{"formula": "Al3V2Ti3", "sg": "Immm", "xc": "r2SCAN", "formation energy from the elements [eV per atom]": -0.31}
{"formula": "AuAgF2", "sg": "R-3m", "xc": "r2SCAN", "formation energy from the elements [eV per atom]": -0.93}
{"formula": "La11Mg9Ni4", "sg": "Cmmm", "xc": "r2SCAN", "formation energy from the elements [eV per atom]": -0.18}
{"formula": "YPd3As2", "sg": "C2/m", "xc": "r2SCAN", "formation energy from the elements [eV per atom]": -0.84}